First-principles data

Bi$_{2}$GeTeO$_{8}$ in P-1, chlorine interstitial / r²SCAN, against HSE06's band edges / defect's donor level, below the conduction-band bottom 1.32 eV / defect's acceptor level, above the valence-band top 2.78 eV / defect's deepest level, from the nearer band edge 1.32 eV